DFT results

compound, symmetry, case, theory, remark, result
Ga2PBi, I-42d, "(110) surface, 4.2 Å film", r2SCAN, -, mean nearest-neighbour (NN) spacing 2.402 Å; z_max − z_min of the slab's atomic positions 3.210 Å; shortest nearest-neighbor distance 2.295 Å
Y3AuZn2(11-20) surface, "P-3m1, #164", 10.0 Å thin film, r2SCAN+SOC, doubtful: it includes the strain energy of another functional's geometry, γ_surf 1.11 J/m^2
FePd7, "Fm-3m, #225", "neutral V_Pd (next to 2 Fe and 10 Pd), 32-atom supercell", r2SCAN+rVV10, -, mean density of states in a window of roughly ±0.4 eV centred on E_F 0.971 states/eV per atom; spin polarization P close to the Fermi level -46.32 %; cell spin magnetic moment 23.96 Bohr magnetons; maximum local spin moment 3.639 Bohr magnetons
BiSbIn6S12, "Pm, #6", -, PBEsol, -, effective mass of electrons 0.38 mₑ
La6CuSe5, C2/m, -, HSEsol, -, calculated bandgap 0.00 eV
SrIrBN, P4/nmm, "O substituting for N, 1 in 8", PBEsol, -, ΔE_sub -3.87 eV
Fe2CoNi, R3m, "(11-20) surface, 4.9 Å film", PBEsol, "doubtful: the cells may differ in a second way, such as a distortion that only some of them made, so their differences needn't come from the stated change", vacuum work function 4.34 eV
PtNi5Se8, "I-4m2, #119", "neutral V_Ni (6-fold site), 28-atom simulation cell, with respect to the elemental phases", r2SCAN, -, formation energy E_f 1.94 eV
NaCrF6, "R-3, #148", "vanadium-on-chromium substitution, substituted fraction x = 1/4", PBEsol, -, a-axis lattice constant 5.669 Å; unit cell dimension c 14.13 Å; average bond length at the dopant site (6 nearest neighbors) 1.781 Å; relative variation of the volume per atom 0.696 %
Au3Ag2In, Pmmn, -, r2SCAN, -, E_form -0.10 eV per atom
Sc2Ag3, I4/mmm, -, HISS, -, calculated bandgap 0.00 eV
TiTa3Nb2C3, "P3m1, #156", "neutral V_C (site 1 of 3), 36-atom supercell", r2SCAN+rVV10, -, mean density of states in a window of roughly ±0.4 eV centred on E_F 0.563 states/eV per atom